When a surface Ru atom (bonded to 6 Al and 4 Ru, and to Cl of the adsorbate; 0.1 Å above the adsorbate-free surface's top heavy atom; one of 2 alike) beside intact adsorbed SiMe2Cl2 on bare (110) face of RuAl (θ = 1.00 nm⁻²) is calculated with PBEsol ΔSCF on r2SCAN+rVV10 geometries (remark: its lab check passed, but had no case like this; at best metastable, as a reacted form is lower), the Ru 3d5/2 chemical shift referenced to the substrate's own Ru 3d5/2 line is 0.01 eV.